{"formula": "InGaZnO4 (amorphous, low density, 4.75 g/cm³)", "case": "In atom (bonded to 5 O; 3.73 Å from the defect) at interstitial H (charge -1; as H on metal; nearest metals Ga at 1.5 Å, In at 3.0 Å, Ga at 3.2 Å, Ga at 3.4 Å and Ga at 3.5 Å)", "xc": "r2SCAN", "remark": "not checked against measurements; a learned potential made the glass; usually not the lowest form at this charge; without the cell's charged background, about 0.2 eV higher per unit of positive charge; with the core hole its sign may differ", "initial-state ΔBE(In 1s) vs. the In mean in the defect-free film [eV]": -0.10, "change in the atom's initial-state In 1s binding energy on introducing the defect [eV]": -0.11}